Simulation summary

Formula	Space group	Method	Result
Sc4Ta2In3C3	C2/c	r2SCAN meta-GGA	resistivity times mean free path along worst axis 96.1 ×10⁻¹⁶ Ω m²
rhombohedral Mo6CaTe8	R-3, no. 148	r2SCAN+rVV10	resistivity times mean free path along worst axis 128 ×10⁻¹⁶ Ω m²
tetragonal Ga3AuSc4	P4/mmm, no. 123	r2SCAN meta-GGA	resistivity times mean free path along worst axis 42.0 ×10⁻¹⁶ Ω m²
orthorhombic Pt3Co	Imm2, no. 44	r2SCAN meta-GGA	resistivity times mean free path along worst axis 10.2 ×10⁻¹⁶ Ω m²; spin polarisation of current 29 %
monoclinic Ag2La6CN	P2_1/c, no. 14	r2SCAN meta-GGA	resistivity times mean free path along worst axis 28.1 ×10⁻¹⁶ Ω m²
Ni4Se3S	Pmn21	r2SCAN meta-GGA	resistivity times mean free path along worst axis 37.6 ×10⁻¹⁶ Ω m²
Sc4In	I4/mmm	r2SCAN meta-GGA	resistivity times mean free path along worst axis 103 ×10⁻¹⁶ Ω m²
orthorhombic BiAu6Ag5	Immm, no. 71	r2SCAN meta-GGA	resistivity times mean free path along worst axis 16.2 ×10⁻¹⁶ Ω m²